Simulation summary

| crystal | space group | functional | remark | K/μ | longitudinal sound velocity vL [km s⁻¹] | transverse wave speed cT [km s⁻¹] | average speed of sound [km s⁻¹] | θD [K] | lower limit of lattice thermal conductivity [W m⁻¹ K⁻¹] |
|---|---|---|---|---|---|---|---|---|---|
| SrMnNiAs2 | I-4m2 | r²SCAN | metallic, and in good metals electrons carry most of the heat | 2.17 | 4.05 | 2.16 | 2.41 | 266 | 0.64 |
| C5H8N10 | P21 | r²SCAN+rVV10 | - | 3.00 | 3.89 | 1.87 | 2.10 | 292 | 0.93 |
| NiPd3 | P4/mmm | r²SCAN | metallic, and in good metals electrons carry most of the heat | 2.68 | 4.99 | 2.49 | 2.79 | 346 | 0.96 |
| palladium(II) fluorosulfate | P-3 | r²SCAN+rVV10 | - | 1.54 | 3.59 | 2.12 | 2.35 | 293 | 0.77 |
| Sc4CO3 | Pm-3m | r²SCAN | metallic, and in good metals electrons carry most of the heat | 1.35 | 9.26 | 5.66 | 6.25 | 827 | 2.3 |
| SrGa2B2O7 | Cmcm | r²SCAN | - | 2.35 | 5.81 | 3.03 | 3.39 | 445 | 1.3 |
| ZrP2S7 | Fddd | r²SCAN+rVV10 | - | 1.36 | 3.85 | 2.35 | 2.59 | 268 | 0.57 |
| Y4IrCu3 | Pmm2 | r²SCAN | metallic, and in good metals electrons carry most of the heat | 3.18 | 4.00 | 1.88 | 2.12 | 227 | 0.56 |
| CrTi3Te8 | R-3m | r²SCAN+rVV10 | metallic, and in good metals electrons carry most of the heat | 2.22 | 2.78 | 1.48 | 1.65 | 162 | 0.35 |
| CrP4O12 | P-1 | r²SCAN+U | - | 1.01 | 5.26 | 3.43 | 3.76 | 473 | 1.2 |
| SrTe2O5 | P21/c | r²SCAN | - | 1.90 | 3.01 | 1.68 | 1.87 | 209 | 0.50 |
| Ni2Pt3 | P-1 | r²SCAN | metallic, and in good metals electrons carry most of the heat | 2.79 | 4.43 | 2.18 | 2.45 | 305 | 0.86 |